Computed values

PET-OMat-S (machine-learned potential) gives Mo6NiRh (Pm-3) an atomic volume of 14.9 Å^3/atom.

PBEsol predicts that Ru4Si3Ge (R3) has an atomic volume of 13.2 Å^3/atom.